First-principles data

r²SCAN+rVV10 run on Ba2Pb [Fm-3m] finished: heat of formation = -0.67 eV atom⁻¹ [lab value: Ba2Pb (Pnma): formation enthalpy -201 kJ/mol]
DFT (r2SCAN) run on Ra₂LiIO₆ [Fm-3m] finished: heat of formation = -1.93 eV atom⁻¹
DFT (r2SCAN) run on TaAg₂NaTe₄ [P-42m] finished: heat of formation = -0.43 eV atom⁻¹
r²SCAN+rVV10 run on TiTa8Te [P4/nmm] finished: heat of formation = -0.14 eV atom⁻¹
DFT (PBE) run on D019 VCo3 [P63/mmc] finished: heat of formation = -0.17 eV atom⁻¹
r²SCAN+rVV10 run on Cs3Ge2Cl9 [P3m1] finished: heat of formation = -1.70 eV atom⁻¹
DFT (r2SCAN) run on OsScSr₂O₆ [Cmc2₁] finished: heat of formation = -2.77 eV atom⁻¹
DFT (PBE) run on Pa2RhSb4 [P-4m2] finished: heat of formation = -0.63 eV atom⁻¹
DFT (r2SCAN) run on NiAs-type BiPt finished: heat of formation = -0.28 eV atom⁻¹
DFT (r2SCAN) run on PdLi₆Br₆Cl₂ [Fm-3m] finished: heat of formation = -1.54 eV atom⁻¹
DFT (r2SCAN) run on EuSeO₃ [Pmn2₁] finished: heat of formation = -1.92 eV atom⁻¹
r²SCAN+rVV10 run on NH4MoCl4 [C2] finished: heat of formation = -0.93 eV atom⁻¹
r²SCAN+rVV10 run on CrSrF₄ [Cmc2₁] finished: heat of formation = -3.44 eV atom⁻¹
r²SCAN+rVV10 run on NdSb4Te4 [P-3m1] finished: heat of formation = -0.42 eV atom⁻¹
DFT (PBE) run on chalcopyrite BeSiN₂ [I-42d] finished: heat of formation = -1.19 eV atom⁻¹
r²SCAN+rVV10 run on NpTe₂ [P4/nmm] finished: heat of formation = -1.22 eV atom⁻¹